At the DFT (PBE) level, a 2D slab of gallium monotelluride shows an EA of 3.89 eV.
At the DFT (PBE) level, a 2D slab of AlNbAs2Br2 (+1.6% equibiaxial in-plane strain) (remark: doubtful) shows an EA of 5.07 eV.
At the DFT-LDA level, a 2D slab of HfZrS4 shows an EA of 5.52 eV.
At the rSCAN level, a 2D slab of plumbous oxide shows an EA of 1.89 eV.
According to DFT (PBE), a 2D slab of GeBiSbSe4 has an EA of 4.75 eV.
According to rSCAN, a 2D slab of diarsenic triselenide has an EA of 4.57 eV.
At the HSE06@PBE level, a 2D slab of BiSbSe2Te (+1% equibiaxial in-plane strain) shows an EA of 4.77 eV.
According to DFT (PBE), a 2D slab of NiIBr (+1% equibiaxial in-plane strain) (remark: doubtful) has an EA of 4.57 eV.
At the r2SCAN+rVV10+SOC level, a 2D slab of molybdenum(IV) selenide (cell parameters taken from MoS2) shows an EA of 3.84 eV.
At the PBE+D3 level, a 2D slab of germanium(II) sulfide (+0.75% uniaxial strain along the shortest lattice vector) shows an EA of 3.32 eV.
According to PBEsol+D3(BJ), a sheet of In3Se2S (+1% biaxial strain in its plane) (remark: doubtful) has an EA of 4.57 eV.
At the DFT (r2SCAN) level, a 2D slab of platinic oxide shows an EA of 5.31 eV.
At the DFT-LDA level, a 2D slab of WSeTe (+0.5% equibiaxial in-plane strain) (remark: doubtful) shows an EA of 4.11 eV.
According to PBE+D3(BJ), a 2D slab of diantimony tritelluride (-1% equibiaxial in-plane strain) has an EA of 3.95 eV.
At the DFT (PBE) level, a 2D slab of WMoTe4 (-1.2% equibiaxial in-plane strain) shows an EA of 3.60 eV.
According to HSE06@PBE, a 2D slab of tin(IV) oxide has an EA of 5.56 eV.